DFT results

When PdSe (P42/m) is measured, the density is 7.8 g/cm³. With r2SCAN, we obtain for PdSe (space group P42/m) a rigidity modulus of 24.8 GPa, a Young's modulus of 68.9 GPa, a Poisson coefficient of 0.39, a D_calc of 7.68 g/cm³, a modulus of hydrostatic compression of 103 GPa and a universal anisotropy factor AU of 0.98.
Calculations on NbNaKOF5 (space group Pna21) with r2SCAN yield a rigidity modulus of 15.5 GPa, a Young's modulus of 39.7 GPa, a Poisson coefficient of 0.28, a D_calc of 3.11 g/cm³, a modulus of hydrostatic compression of 29.7 GPa and a universal anisotropy factor AU of 0.81.
Calculations on NiUGe (space group Pnma) with r2SCAN yield a rigidity modulus of 57.6 GPa, a Young's modulus of 143 GPa, a Poisson coefficient of 0.25, a D_calc of 11.4 g/cm³, a modulus of hydrostatic compression of 91.5 GPa and a universal anisotropy factor AU of 0.42.
Calculations on ZnAlMoO4 (space group Cmcm) with r2SCAN+U yield a rigidity modulus of 65.3 GPa, a Young's modulus of 176 GPa, a Poisson coefficient of 0.34, a D_calc of 5.31 g/cm³, a modulus of hydrostatic compression of 185 GPa and a universal anisotropy factor AU of 0.87.
Calculations on Zr6P2S (space group C2/m) with r2SCAN yield a rigidity modulus of 66.3 GPa, a Young's modulus of 170 GPa, a Poisson coefficient of 0.28, a D_calc of 6.09 g/cm³, a modulus of hydrostatic compression of 130 GPa and a universal anisotropy factor AU of 1.0.
Calculations on MoRh6Ir2 (space group C2/m) with r2SCAN yield a rigidity modulus of 175 GPa, a Young's modulus of 440 GPa, a Poisson coefficient of 0.26, a D_calc of 14.5 g/cm³, a modulus of hydrostatic compression of 304 GPa and a universal anisotropy factor AU of 0.32.
With r2SCAN, we obtain for AuNa2As (space group Cmcm) a rigidity modulus of 17.7 GPa, a Young's modulus of 45.2 GPa, a Poisson coefficient of 0.28, a D_calc of 5.88 g/cm³, a modulus of hydrostatic compression of 33.0 GPa and a universal anisotropy factor AU of 1.7.
With r2SCAN+rVV10, we obtain for C6H8GdNO9S (space group P-1) a rigidity modulus of 11.1 GPa, a Young's modulus of 28.9 GPa, a Poisson coefficient of 0.30, a D_calc of 2.57 g/cm³, a modulus of hydrostatic compression of 19.3 GPa and a universal anisotropy factor AU of 8.2.
With r2SCAN, we obtain for Al5GaFe4 (space group Pmmm) a rigidity modulus of 74.9 GPa, a Young's modulus of 184 GPa, a Poisson coefficient of 0.23, a D_calc of 5.49 g/cm³, a modulus of hydrostatic compression of 110 GPa and a universal anisotropy factor AU of 1.8.
Calculations on In6AsO12 (space group R-3) with r2SCAN yield a rigidity modulus of 53.7 GPa, a Young's modulus of 141 GPa, a Poisson coefficient of 0.31, a D_calc of 6.99 g/cm³, a modulus of hydrostatic compression of 126 GPa and a universal anisotropy factor AU of 0.29.
Calculations on AgPd4Y5 (space group P4/mmm) with r2SCAN yield a rigidity modulus of 31.3 GPa, a Young's modulus of 84.2 GPa, a Poisson coefficient of 0.35, a D_calc of 7.42 g/cm³, a modulus of hydrostatic compression of 90.8 GPa and a universal anisotropy factor AU of 0.02.
Calculations on La2BC (space group C2/m) with r2SCAN+rVV10 yield a rigidity modulus of 16.4 GPa, a Young's modulus of 43.1 GPa, a Poisson coefficient of 0.31, a D_calc of 5.26 g/cm³, a modulus of hydrostatic compression of 36.4 GPa and a universal anisotropy factor AU of 6.8.